Calculated properties

With DFT-PBEsol, we obtain for the Au_4 cluster on Mo(110) with a 1/2 ML (2×1) O overlayer in threefold hollows (adsorption only, no surface reaction) (remark: the same calculation in r2SCAN+rVV10 missed its lab check; a larger cell may hold a lower, longer shape) an energy of the heaped or upright form less the flat-lying form of -1.17 eV.